## low-density a-InGaZnO4 (ρ = 4.75 g/cm³), O atom (bonded to 1 Ga and 2 Zn; 2.88 Å from the defect) at an O vacancy holding two H (charge +2; as one H on metal and a hydroxyl; the missing O was bonded to 2 In and 1 Ga; nearest metals Ga at 1.7 Å, In at 2.0 Å, In at 2.4 Å, Ga at 3.3 Å and Zn at 3.8 Å)
DFT (r2SCAN) results
remark: not checked against measurements; a learned potential made the glass; without the cell's charged background, about 0.2 eV higher per unit of positive charge; with the core hole its sign may differ
initial-state O 1s core-level shift (CLS) from the mean O binding energy in the defect-free film: 0.27 eV
initial-state O 1s core-level binding energy shift relative to the same atom in the defect-free structure: 0.44 eV